DFT results

| formula | space group | system | theory | remark | result |
|---|---|---|---|---|---|
| Cu2PbGeS4 | I-4 | (001) biaxial strain, ε = -1.2% | PBEsol | - | mh* (harmonic average over directions) 0.829 mₑ; strain energy 1.101 meV per atom; average in-plane stress (σxx + σyy)/2 (tensile > 0) -0.708 GPa |
| Ca2HfSnO6 | Fm-3m | - | PBEsol | doubtful | mh* (harmonic average over directions) 1.174 mₑ |
| PbAl2SnO6 | I-42m | - | revPBE+D3(BJ) | doubtful | mh* (harmonic average over directions) 0.772 mₑ |
| ordered Ba0.5Ca0.5ZrO3 | Amm2 | - | TPSS | doubtful | mh* (harmonic average over directions) 1.805 mₑ |
| Ba3SrTa2O9 | P-3m1 | (0001) biaxial strain, ε = -4.5% | GLLB-SC | doubtful | mh* (harmonic average over directions) 1.445 mₑ |
| CdCo2SnO6 | R3 | - | PBEsol+U | - | mh* (harmonic average over directions) 2.419 mₑ |
| Na2PtO3 | Fddd | (001) biaxial strain, ε = -2% | WC | - | mh* (harmonic average over directions) 1.908 mₑ |
| HfSiO4 | P-3m1 | - | PBEsol | - | mh* (harmonic average over directions) 1.340 mₑ |
| ordered GaTe0.25Se0.25S0.5 | - | nanosheet | r2SCAN+D3(BJ) | - | mh* (harmonic average over directions) 0.212 mₑ |
| ordered Cd0.5Zn0.5S | P3m1 | - | PBEsol | - | mh* (harmonic average over directions) 0.419 mₑ |
| YInGa2N4 | Cm | - | PBE | - | mh* (harmonic average over directions) 0.593 mₑ |
| ordered Mg0.5Zn0.5SiN2 | P2_1 | ε = +1.6% along [100], all other strain components zero | PBE+D3 | doubtful | mh* (harmonic average over directions) 1.249 mₑ |
| ordered GeZr0.5Hf0.5O3 | P4/mmm | - | LDA | doubtful | mh* (harmonic average over directions) 1.581 mₑ |
| Hf5SiN8 | F-43m | - | PBEsol | - | mh* (harmonic average over directions) 0.704 mₑ; Hill shear modulus 108.7 GPa; Hill-averaged Young's modulus 283.0 GPa; C11 379.2 GPa; C12 167.8 GPa |
| ordered Hf0.25Ti0.75O2 | Cm | (100) biaxial strain, ε = +2% | PBEsol | - | mh* (harmonic average over directions) 1.327 mₑ; strain energy 6.395 meV per atom; average in-plane stress (σxx + σyy)/2 (tensile > 0) 4.152 GPa |
| ordered WS0.75Se1.25 | P3m1 | (0001) biaxial strain, ε = +1% | LDA | - | mh* (harmonic average over directions) 0.825 mₑ |